First-principles data

Task: estimate the DFT-r2SCAN result for InZnZrMg (No. 47).
Answer: Zr 4d PDOS at E$_F$ (states/eV/Zr atom) 1.00, Zn 3d PDOS at E$_F$ (states/eV/Zn atom) 0.009, In 5s PDOS at E$_F$ (states/eV/In atom) 0.004 and In 5p PDOS at E$_F$ (states/eV/In atom) 0.16

Q: What does DFT-r2SCAN give for Au$_2$Pd$_6$Ca (No. 136)?
A: The average QTAIM atomic volume of Ca is 11.1 Å^3, the average QTAIM atomic volume of Pd is 16.4 Å^3 and the average QTAIM atomic volume of Au is 19.1 Å^3.

Task: estimate the DFT-r2SCAN result for NbMnB (Pmma).
Answer: Nb 4d PDOS at E$_F$ (states/eV/Nb atom) 0.51, Mn 3d PDOS at E$_F$ (states/eV/Mn atom) 0.91 and B 2p PDOS at E$_F$ (states/eV/B atom) 0.11

Q: What does DFT-r2SCAN give for GaPt$_9$Sc$_2$ (No. 123)?
A: The Sc 3d electron count per atom (filled states) is 1.8, the occupied Sc 3d band center relative to the Fermi level is -3.12 eV, the Pt 5d electron count per atom (filled states) is 8.9, the occupied Pt 5d band center relative to the Fermi level is -3.42 eV, the Ga 4s electron count per atom (filled states) is 1.3 and the occupied Ga 4s band center relative to the Fermi level is -6.66 eV.

Q: What does DFT-HSE06 give for VIn$_2$F$_4$ (No. 55)?
A: The highest V on-site moment magnitude within atom-centered spheres is 2.25 Bohr magnetons.

Task: estimate the DFT-r2SCAN result for IrLaGeP (No. 129).
Answer: occupied Ge 4s band center relative to the Fermi level -10.04 eV, Ge 4p electron count per atom (filled states) 2.7, P 3p electron count per atom (filled states) 3.7 and occupied P 3p band center relative to the Fermi level -2.57 eV

Task: estimate the DFT-r2SCAN result for AuPt$_2$Ba$_2$ (No. 15).
Answer: average net Bader charge per Ba atom 1.27 e, average net Bader charge per Pt atom -0.92 e and average net Bader charge per Au atom -0.68 e

Q: What does DFT-r2SCAN give for CsGaH3 (P-1)?
A: The ΔE$_f$ is -0.29 eV/atom.

Q: What does DFT-r2SCAN give for Ga$_2$Co$_2$CaB (No. 123)?
A: The interband part of Im ε(ω) at a photon energy of 0.5 eV is 36, the interband part of Im ε(ω) at a photon energy of 0.75 eV is 35, the interband part of Im ε(ω) at a photon energy of 1 eV is 35, the interband part of Im ε(ω) at a photon energy of 1.25 eV is 19, the interband part of Im ε(ω) at a photon energy of 1.5 eV is 14 and the interband part of Im ε(ω) at a photon energy of 2 eV is 11.

Task: estimate the DFT-r2SCAN result for NiMnZr$_4$As$_2$ (No. 6).
Answer: Zr 4d PDOS at E$_F$ (states/eV/Zr atom) 0.65, Mn 3d PDOS at E$_F$ (states/eV/Mn atom) 0.51, Ni 3d PDOS at E$_F$ (states/eV/Ni atom) 0.31, As 4s PDOS at E$_F$ (states/eV/As atom) 0.010 and As 4p PDOS at E$_F$ (states/eV/As atom) 0.084

Task: estimate the DFT-HSE06 result for Fe(NH3)2C2O4 (C2/c).
Answer: calculated smallest direct gap 2.71 eV

Q: What does DFT-r2SCAN give for Zn$_2$Au$_2$AgY (No. 164)?
A: The volume per atom is 18.6 Å3/atom.

Task: estimate the DFT-r2SCAN result for ZnCo$_4$Hf$_5$ (No. 123).
Answer: Drude plasma frequency 2.75 eV, rms Fermi velocity ⟨v_F²⟩^(1/2) 3.46 ×10⁵ m/s, ρλ 26.4 ×10⁻¹⁶ Ω m², smallest principal plasma frequency 0.79 eV, ω$_p$,max 3.32 eV and ρλ product along the best axis 18.5 ×10⁻¹⁶ Ω m²

Task: estimate the DFT-HSE06 result for PaPbCl$_6$ (No. 163).
Answer: calculated band gap 3.15 eV

Task: estimate the r2SCAN+rVV10 shifted to the HSE06 gap result for CmBr2F (R3m).
Answer: threshold energy for direct absorption of 1 per micrometer 4.93 eV, calculated excess of the optical onset over the energy gap 0.21 eV, threshold energy for direct absorption of 10 per micrometer 5.14 eV, α$_{dir}$(589 nm) 0.00 per μm and ideal solar cell efficiency for a 0.5 μm thick absorber with direct absorption only 0.0 %

Q: What does DFT-r2SCAN give for Bi$_2$C$_3$O$_9$ (No. 199)?
A: The principal component of the electric field gradient at the bismuth site is 6.05 ×10²¹ V/m², the asymmetry parameter of the electric field gradient at Bi is 0.00, the magnitude of e²qQ/h at the Bi site is 61.7 MHz, the position of the highest-frequency peak in the bismuth NQR spectrum is 10.3 MHz, the principal component of the electric field gradient at the carbon site is 3.85 ×10²¹ V/m² and the asymmetry parameter of the electric field gradient at C is 0.23.

Q: What does r2SCAN+rVV10 give for C7H9BrClNO4 (P-1)?
A: The electron effective mass at 23° from the normal to the bc plane is 2.9 m0 and the electron effective mass along an axis tilted 10 degrees from [1$\bar{1}$0] is 3.9 m0.

Q: What does DFT-r2SCAN give for Ru5Rh (Cm)?
A: The ε′(633 nm) is -0.88 and the ε$_2$ at 633 nm is 54.

Task: estimate the DFT-HSE06 result for C$_{11}$H$_9$NO$_4$ (No. 2).
Answer: calculated band gap 3.00 eV

Q: What does r2SCAN+U give for Tl2CoF4 (C2/m)?
A: The net magnetic moment μ is 0.00 μB per atom.

Q: What does DFT-r2SCAN give for Sc4IrPt3 (Pmmm)?
A: The ΔE$_f$ is -1.25 eV/atom.

Task: estimate the DFT-r2SCAN result for KClF$_4$ (No. 140).
Answer: ΔE$_f$ -1.55 eV/atom

Q: What does r2SCAN+U shifted to the HSE06 gap give for NiRbAsF$_6$ (No. 143)?
A: The n(E ⊥ c) at 589 nm is 1.56 and the index of refraction along c at a wavelength of 589 nm is 1.50.

Q: What does DFT-r2SCAN give for MoNb$_2$Ti$_3$B$_4$ (No. 38)?
A: The compression modulus is 227 GPa.